r²SCAN+rVV10 run on Br-adsorbed W(110) (θ = 10.6 Br/nm², initially adsorbate-free surface), 0.85 nm² cell (remark: from a provisional projection) finished: mean ICOHP of the intact W–W back bonds before modification, for surface W bonded to 2 Br of the added atoms = -2.60 eV, mean ICOHP of the intact W–W back bonds after modification, for surface W bonded to 2 added Br = -2.40 eV